Simulation summary

Calculations on hydrogen in an interstitial position adjacent to hydrogen in an interstitial position (H_i–H_i) in hexagonal BN (at the measured lattice, charge 0, nearly C2h symmetry, local vibrational mode: the only one, mainly a stretch of H-H) with r2SCAN yield a v = 0 → 1 transition wavenumber in this mode's one-dimensional anharmonic potential of 4219 cm-1, an anharmonic first-overtone frequency of 8197 cm-1, an anharmonic fundamental frequency with both H atoms replaced by D of 3034 cm-1, an anharmonic H/D frequency ratio of 1.390 and a relative anharmonic shift from the harmonic wavenumber of -5.3 %.
Calculations on hydrogen in an interstitial position adjacent to a silicon atom occupying a hafnium lattice site (H_i–Si_Hf) in m-HfO2 (charge -1, C1 symmetry, local vibrational mode: the highest of 6, mainly a stretch of Si-H) with r2SCAN yield a v = 0 → 1 transition wavenumber in this mode's one-dimensional anharmonic potential of 2675 cm-1, an anharmonic first-overtone frequency of 5288 cm-1, an anharmonic fundamental ν01 after H → D isotopic substitution of 1937 cm-1, an anharmonic H/D frequency ratio of 1.381 and a relative anharmonic shift from the harmonic wavenumber of -2.3 %.
Calculations on Si on Zr's site next to interstitial H in monoclinic ZrO2 (P21/c) (charge -1, C1 symmetry, local vibrational mode: the highest of 6, mainly a stretch of Si-H) with r2SCAN yield a v = 0 → 1 transition wavenumber in this mode's one-dimensional anharmonic potential of 2637 cm-1, an anharmonic first-overtone frequency of 5210 cm-1, an anharmonic fundamental ν01 after H → D isotopic substitution of 1909 cm-1, an anharmonic H/D frequency ratio of 1.381 and a relative anharmonic shift from the harmonic wavenumber of -2.4 %.